CoKSe3V (space group P21/m) / r²SCAN / mh* (∥ b) 1.5 m_0 / effective mass of holes at 10° to the a-axis 23 m_0
C8H13F2N3O3S (space group P21) / r2SCAN+rVV10 / minimum carbon–sulfur bond distance d_min 1.80 angstrom
Au9La3Pd2 (space group Immm) / r²SCAN / mean atoms-in-molecules (AIM) basin volume for La 21.2 Å³ / mean atoms-in-molecules (AIM) basin volume for Pd 17.5 Å³ / mean atoms-in-molecules (AIM) basin volume for Au 22.3 Å³
GeMnNb (space group P4/nmm) / r²SCAN / spontaneous magnetization 0.61 T / spin polarization at the Fermi level 9 %
Co2F6Sr (space group P-31m) / r2SCAN+U / magnetization M 0.67 Bohr magnetons per atom
F4Np (space group C2/c) / r2SCAN+U / magnetization M 0.00 Bohr magnetons per atom
AuCu3F8 (space group P-1) / r²SCAN / elastic modulus c24 -4.3 GPa / elastic modulus c25 -7.6 GPa / elastic modulus c26 -6.3 GPa / elastic modulus c34 -1.5 GPa / elastic modulus c35 -5.5 GPa / elastic modulus c36 -0.8 GPa
As2Ni7Sb (space group I4/mmm) / r²SCAN / Drude plasma energy ħΩ_p 4.29 eV / square root of the mean-square Fermi velocity 3.78 ×10⁵ m/s / figure of merit ρ0λ 10.7 ×10⁻¹⁶ Ω m² / smallest intraband plasma frequency 2.67 eV / largest principal value of ωp 4.90 eV / ρ0λ along the best axis 8.09 ×10⁻¹⁶ Ω m²
Zr2MoCo (space group P4/mmm) / r²SCAN / shear elastic modulus 52.0 GPa / elastic modulus 139 GPa / Poisson's coefficient ν 0.33 / mass density 7.97 g cm⁻³ / bulk modulus B 140 GPa / universal anisotropy index A^U 0.26
Cu2LaSn2 (space group C2/m) / r²SCAN / density of electronic states at εF 0.28 per eV per atom
Tl2CdSnSe4 (space group I-42m) / r2SCAN+rVV10 shifted to the HSE06 gap / calculated absorption threshold measured from the band-gap energy 1.02 eV / threshold energy for direct absorption of 10 per micrometer 2.45 eV / direct absorption coefficient at 589 nm 0.67 per μm / theoretical maximum power conversion efficiency of a 0.5 μm thick solar cell from direct absorption 10.2 %
As3La4Se (space group P2/c) / r2SCAN+rVV10 / Drude plasma energy ħΩ_p 3.29 eV / square root of the mean-square Fermi velocity 6.76 ×10⁵ m/s / figure of merit ρ0λ 31.0 ×10⁻¹⁶ Ω m² / smallest intraband plasma frequency 3.22 eV / largest principal value of ωp 3.39 eV / ρ0λ along the best axis 29.7 ×10⁻¹⁶ Ω m²